{"compound": "thortveitite-type In₂Si₂O₇", "system": "substitutional Ga on the Si site (Ga_Si), 1 in 8", "method": "WC", "net spin moment of the cell [μB]": 1, "largest spin moment on one atom [μB]": 0.260}
{"compound": "rhombohedral Na₃VO₃S", "space_group": "R3c, No. 161", "system": "substitutional Cl on the S site (Cl_S), 1 in 4", "method": "PBEsol", "net spin moment of the cell [μB]": 1, "largest spin moment on one atom [μB]": 0.601}
{"compound": "triclinic manganese bismuth vanadium oxide MnBiVO₅", "space_group": "P1, No. 1", "system": "substitutional Cu on the Mn site (Cu_Mn), 1 in 4", "method": "r2SCAN", "net spin moment of the cell [μB]": 4, "largest spin moment on one atom [μB]": 4.209}
{"compound": "MnGa2Se4", "space_group": "I-4", "system": "Al substituting for Mn, 1 in 5", "method": "r2SCAN", "net spin moment of the cell [μB]": 19.07, "largest spin moment on one atom [μB]": 4.329}
{"compound": "hexagonal CsAlF4", "space_group": "P-62m", "system": "Sn substituting for Al, 1 in 6", "method": "r2SCAN", "net spin moment of the cell [μB]": 1, "largest spin moment on one atom [μB]": 0.243}
{"compound": "wurtzite InAs", "space_group": "P6₃mc, No. 186", "system": "substitutional Cr on the In site (Cr_In), 1 in 18", "method": "HISS", "net spin moment of the cell [μB]": 3, "largest spin moment on one atom [μB]": 3.461}
{"compound": "orthorhombic In₃Al₃B₂N₈", "space_group": "Cmm2, No. 35", "system": "substitutional Sn on the In site (Sn_In) (site 2 of 2), 1 in 6", "method": "SCAN+rVV10", "net spin moment of the cell [μB]": 1, "largest spin moment on one atom [μB]": 0.109}
{"compound": "tetragonal barium zirconium oxide BaZrO₃", "space_group": "I4/mcm, No. 140", "system": "substitutional Ge on the O site (Ge_O) (4-fold site), 1 in 24", "method": "PBEsol", "net spin moment of the cell [μB]": 2, "largest spin moment on one atom [μB]": 0.652}
{"compound": "orthorhombic SiO₂", "space_group": "Pnnm, No. 58", "system": "substitutional Al on the Si site (Al_Si), 1 in 16", "method": "r2SCAN", "net spin moment of the cell [μB]": 1, "largest spin moment on one atom [μB]": 0.299}
{"compound": "Cu2ZnSnO4", "space_group": "C2/m", "system": "neutral Sn vacancy, 32-atom cell", "method": "PBEsol", "net spin moment of the cell [μB]": 4, "largest spin moment on one atom [μB]": 0.318}
{"compound": "tetragonal Cs₂SeF₂Cl₄", "space_group": "I4/mmm, No. 139", "system": "substitutional Al on the Se site (Al_Se), 1 in 4", "method": "AM05", "remark": "doubtful", "net spin moment of the cell [μB]": 0.000, "largest spin moment on one atom [μB]": 0.000}
{"compound": "triclinic gallium sulfide GaS₂", "space_group": "P-1, No. 2", "system": "substitutional Cd on the Ga site (Cd_Ga), 1 in 12", "method": "optPBE-vdW", "net spin moment of the cell [μB]": 0.999, "largest spin moment on one atom [μB]": 0.192}